Computed values

With HSE06 hybrid DFT, we obtain for Pd6InSb (P-6m2) a density of states within about 0.4 eV of the Fermi level of 0.293 states/eV per atom.
With HSEsol, we obtain for Hf2RePt (Cmmm) a density of states within about 0.4 eV of the Fermi level of 0.368 states/eV per atom.
With DFT-LDA, we obtain for Mg2IrAl3 (R-3m) a density of states within about 0.4 eV of the Fermi level of 0.372 states/eV per atom.
With WC, we obtain for Au_Sn in L12 SnPt3 (Pm-3m, #221) (site fraction 1/8) a density of states within about 0.4 eV of the Fermi level of 0.512 states/eV per atom.
With rev-vdW-DF2, we obtain for Y_Sr (9-fold site) in Nb3Sr4O10 (I4/mmm, #139) (site fraction 1/8) a density of states within about 0.4 eV of the Fermi level of 0.279 states/eV per atom.
With BEEF-vdW, we obtain for BaRhPt2Ga4 (R-3m) a density of states within about 0.4 eV of the Fermi level of 0.445 states/eV per atom.
Calculations on Pt_Ni (site 3 of 3) in Ni5Co3 (Cmmm, #65) (site fraction 1/20) with GGA-PBEsol yield a density of states within about 0.4 eV of the Fermi level of 1.235 states/eV per atom, a spin polarisation near the Fermi level of -68.72 %, a net spin moment of the cell of 33.04 μB and a largest spin moment on one atom of 1.732 μB.
Calculations on PdPt3Se8 (R-3m, #166) with optB86b-vdW yield a density of states within about 0.4 eV of the Fermi level of 0.184 states/eV per atom.
With HSE06 hybrid DFT, we obtain for Zr_Ti in Ni2TiTe3 (P21/m, #11) (site fraction 1/4) a density of states within about 0.4 eV of the Fermi level of 0.521 states/eV per atom.
Calculations on neutral V_Mo in Pt7Mo (I4/mmm, #139) (40 atoms per supercell) with GGA-PBEsol yield a density of states within about 0.4 eV of the Fermi level of 1.095 states/eV per atom.
Calculations on Zn substituting for Ni in ScNi2 (Fd-3m) (3.12% Zn) with HSE06 hybrid DFT yield a density of states within about 0.4 eV of the Fermi level of 0.513 states/eV per atom.
With v2-sregTM, we obtain for neutral V_Ta in AlPt9Ta2 (P4/mmm, #123) (24 atoms per supercell) a density of states within about 0.4 eV of the Fermi level of 0.458 states/eV per atom.
With optPBE-vdW, we obtain for W2MoBaSe3 (P21/m, #11) a density of states within about 0.4 eV of the Fermi level of 0.445 states/eV per atom and an energy of mixing from BaMo3Se3 and BaW3Se3 in the P63/m structure of -1.388 meV/atom.
With DFT-LDA, we obtain for a neutral Si-on-Ni antisite in SrNi2Si2N (I4/mmm) (30-atom cell) a density of states within about 0.4 eV of the Fermi level of 0.341 states/eV per atom.
Calculations on Pt3ZrSe5Te3 (P3m1, #156) with HSE06 hybrid DFT yield a density of states within about 0.4 eV of the Fermi level of 0.253 states/eV per atom.
Calculations on S substituting for P in Ni8In2P (P4/mmm) (1 in 4) with SG4 yield a density of states within about 0.4 eV of the Fermi level of 0.815 states/eV per atom.
Calculations on Nb substituting for Cr in TaCr2 (Fd-3m) (1 in 16) with GGA-PBEsol yield a density of states within about 0.4 eV of the Fermi level of 0.978 states/eV per atom.
Calculations on a neutral Al-on-Hf antisite in Hf2RuAl3 (R-3m) (24-atom cell) with rev-vdW-DF2 yield a density of states within about 0.4 eV of the Fermi level of 0.728 states/eV per atom.
With GAM, we obtain for CuAuGe4P4 (P2/c, #13) a density of states within about 0.4 eV of the Fermi level of 0.322 states/eV per atom.
With WC, we obtain for SnTi2 (P63/mmc, #194) a density of states within about 0.4 eV of the Fermi level of 0.918 states/eV per atom.
With HSE06 hybrid DFT, we obtain for Pt3W (Pmmn, #59) a density of states within about 0.4 eV of the Fermi level of 0.435 states/eV per atom.
With HSEsol, we obtain for neutral V_Te (next to 6 In) in Ga2In2STe3 (R3m, #160) (32 atoms per supercell) a density of states within about 0.4 eV of the Fermi level of 0.290 states/eV per atom.
Calculations on Pb substituting for In in CsCl-type RhIn (Pm-3m) (1 in 16) with GGA-PBEsol yield a density of states within about 0.4 eV of the Fermi level of 0.551 states/eV per atom.
With WC, we obtain for neutral Hf_Ba in HfBaAs2 (R-3m, #166) (28 atoms per supercell) a density of states within about 0.4 eV of the Fermi level of 0.272 states/eV per atom.
Calculations on Ir3LuB2 (P6/mmm, #191) with AM05 yield a density of states within about 0.4 eV of the Fermi level of 0.331 states/eV per atom.
Calculations on Al9Cu2Ir (P4/mmm, #123) with vdW-DF-C09 yield a density of states within about 0.4 eV of the Fermi level of 0.331 states/eV per atom.
With OFR2, we obtain for ZrHf2N2 (R3m, #160) a density of states within about 0.4 eV of the Fermi level of 0.604 states/eV per atom.
With DFT-LDA, we obtain for B substituting for C (site 2 of 7) in TiHf5NbC7 (Cm) (1 in 21) a density of states within about 0.4 eV of the Fermi level of 0.196 states/eV per atom.
Calculations on CoNiPt2 (P-1) with GGA-PBEsol yield a density of states within about 0.4 eV of the Fermi level of 1.245 states/eV per atom, a spin polarisation near the Fermi level of -48.80 %, a largest spin moment on one atom of 1.921 μB and an energy of mixing from NiPt and CoPt in the C2/m structure of -1.860 meV/atom.
With HISS, we obtain for neutral Ta_Ir (site 1 of 2) in Ir6WTa (P4/mmm, #123) (32 atoms per supercell) a density of states within about 0.4 eV of the Fermi level of 0.297 states/eV per atom.
Calculations on neutral Zn_i in Zn3Ir2Ti3 (P-62m, #189) (24 atoms per supercell) with r2SCAN meta-GGA yield a density of states within about 0.4 eV of the Fermi level of 0.523 states/eV per atom.
Calculations on W2Hf2C3Si (P63/mmc, #194) with MS-B86bl yield a density of states within about 0.4 eV of the Fermi level of 0.345 states/eV per atom.